Simulation summary

## monoclinic SnGe7Si4 (Pm, monoclinic), Sn_i⁰ defect, 24 atoms/cell
HSE06 results
calculated gap between filled and empty levels: 0.000 eV

## tetragonal HfO2, vanadium substituting for Hf, 1 in every 16 substituted
r2SCAN+D3(BJ)-ATM results
calculated gap between filled and empty levels: 0.783 eV

## InGaAsSb (P-4m2)
B3LYP results
calculated gap between filled and empty levels: 0.197 eV

## monoclinic wolframite ScNbO4, Pb_Sc defect, 1 in every 4 substituted
HSE06 results
calculated gap between filled and empty levels: 0.000 eV

## delafossite CuAlO2 (R-3m), Pt substituting for Al, 1 in 16
HSE06 results
calculated gap between filled and empty levels: 1.352 eV
net spin moment of the cell: 1 μB
largest spin moment on one atom: 0.591 μB

## Cu2ZnGeTe4 (I-4), Hf substituting for Cu (site 2 of 2), 1 in 8
HSE06 results
calculated gap between filled and empty levels: 0.000 eV

## hexagonal WSi2 (P6222, hexagonal), Sn_Si defect, 1 in every 18 substituted
PBEsol results
calculated gap between filled and empty levels: 0.000 eV

## trigonal In3Al3As5Sb (P3m1, trigonal), V_Al⁰ defect (next to 1 As and 3 Sb), 36 atoms/cell
PBEsol results
calculated gap between filled and empty levels: 0.000 eV

## monoclinic Mg2Pb5S7 (C2/m, monoclinic)
PBEsol results
calculated gap between filled and empty levels: 0.020 eV

## MgMoN2 (P63/mmc), Si substituting for Mg, 1 in 8
PBEsol+U results
calculated gap between filled and empty levels: 0.000 eV

## monoclinic Te3Se4 (C2/m, monoclinic), Br_Se defect (4-fold site), 1 in every 20 substituted
BEEF-vdW results
calculated gap between filled and empty levels: 0.000 eV

## trigonal InGa5AsSb5 (P3m1, trigonal), Sb_Ga⁰ defect (site 5 of 5), 36 atoms/cell
LDA results
calculated gap between filled and empty levels: 0.000 eV

## tetragonal Ba2Y2Ge2O (I4/mmm, tetragonal), P_O defect, 1 in every 5 substituted
HSE06 results
calculated gap between filled and empty levels: 0.000 eV

## PbSnSSe (P2/m), neutral Sn-on-S antisite, 32-atom cell
HSE06 results
calculated gap between filled and empty levels: 0.000 eV

## epsilon-GaSe, Bi_Ga defect (site 1 of 2), doped with 25% bismuth
r2SCAN+D3(BJ) results
calculated gap between filled and empty levels: 0.000 eV

## Hg2Zn2Se3Te (P-4m2), Mg substituting for Zn, 1 in 8
LDA results
calculated gap between filled and empty levels: 0.000 eV

## triclinic BaSrCu (P1, triclinic), Au_Cu defect (site 2 of 2), 1 in every 12 substituted
vdW-DF3-opt1 results
calculated gap between filled and empty levels: 0.000 eV

## tetragonal Hg2STe (I-42d, tetragonal), I_S defect, 1 in every 8 substituted
HSE06 results
calculated gap between filled and empty levels: 0.000 eV

## In7GaAsSb7 (Cm)
optPBE-vdW results
calculated gap between filled and empty levels: 0.000 eV

## monoclinic Sr2GeO4 (P21/c, monoclinic), Ru_Ge defect, 1 in every 4 substituted
HSE06 results
calculated gap between filled and empty levels: 2.682 eV

## tetragonal BaCa3Pd (I4mm, tetragonal), V_Ca⁰ defect (5-fold site), 25 atoms/cell
HSE06 results
calculated gap between filled and empty levels: 0.000 eV

## monoclinic KH3Cu2Se2O10 (C2/m, monoclinic), V_Cu⁰ defect, 36 atoms/cell
HSE06 results
calculated gap between filled and empty levels: 1.480 eV
net spin moment of the cell: 1 μB
largest spin moment on one atom: 0.793 μB

## hexagonal Ta5Nb2N7 (P-6m2, hexagonal), W_Nb defect, doped with 25% tungsten
r2SCAN+SOC results
calculated gap between filled and empty levels: 0.000 eV

## monoclinic ScNiF5 (C2/c, monoclinic), F_i⁰ defect, 28 atoms/cell
HSE03 results
remark: not the ground state
calculated gap between filled and empty levels: 0.044 eV
net spin moment of the cell: 9 μB
largest spin moment on one atom: 2.282 μB